First-principles data

Within r2SCAN+U, Li6NiF8 (Fm-3m) is found to have an electron effective mass of 11.00 m0.
Within DFT (r2SCAN), Li2O2 (Cmce) is found to have a D<sub>calc</sub> of 2.23 g cm⁻³. When Li2O2 (hexagonal, P63/mmc) is measured, the density is 2.31 g/cm³ (298 K).
Ti<sub>4</sub>AuZn (No. 123) was studied in DFT (r2SCAN), where its minimum titanium–zinc bond distance d<sub>min</sub> equals 2.74 Å, its shortest Ti–Ti bond length equals 2.81 Å and its minimum titanium–gold bond distance d<sub>min</sub> equals 2.85 Å.
Sr2SnF8 (Cm) was studied in DFT (r2SCAN), where its minimum tin–fluorine bond distance d<sub>min</sub> equals 1.98 Å and its minimum strontium–fluorine bond distance d<sub>min</sub> equals 2.47 Å.
Rh<sub>2</sub>AuAl (No. 123) was studied in hybrid DFT (HSE06), where its theoretical energy gap equals 0.00 eV.
Tl<sub>3</sub>Ga<sub>9</sub>O<sub>2</sub>S<sub>13</sub> (No. 174) was studied in DFT (r2SCAN), where its average partial charge on thallium by Bader partitioning equals 0.70 e, its average partial charge on gallium by Bader partitioning equals 1.42 e, its average partial charge on oxygen by Bader partitioning equals -1.31 e and its average partial charge on sulfur by Bader partitioning equals -0.94 e.
C<sub>8</sub>H<sub>24</sub>Ge<sub>4</sub>MnN<sub>2</sub>S<sub>10</sub> (No. 82) was studied in r2SCAN+rVV10, where its elastic stiffness C16 equals 0.3 GPa.
Within DFT (r2SCAN), Ce3CoAlS7 (P63) is found to have a cerium site moment of 0.89 μB and a cobalt site moment of 2.21 μB.